Calculated properties

* hydroxylated α-cristobalite SiO2(101) with 4.9 single silanols per nm², etch step (*O)3SiH + H2O(g) → (*O)2SiH(OH) + *OH (H2O breaking the Si-O back bond), 1.63 nm² surface cell: r2SCAN+rVV10 ZPE correction to the activation energy from the adsorbed state -0.09 eV, zero-point contribution to the energy of the transition state above the separated reactants 0.00 eV, ZPE correction to the adsorption energy before reaction 0.09 eV, change in zero-point energy from the separated reactants to the product 0.09 eV
* Si(100)-(2×1), with one H on each dimer atom, etch step (*Si)2(*SiH)SiH + HF(g) + H2O(g) → (*Si)2SiHF + *SiH2 + H2O(g) (HF breaking the Si-Si dimer bond, with H2O as the proton's relay), 1.18 nm² cell: r2SCAN+rVV10 ZPE correction to the activation energy from the adsorbed state -0.02 eV, zero-point contribution to the energy of the transition state above the separated reactants 0.13 eV, zero-point contribution to E_coads of both molecules before reaction 0.15 eV, ZPVE correction to ΔE_rxn (separated products relative to separated reactants) 0.03 eV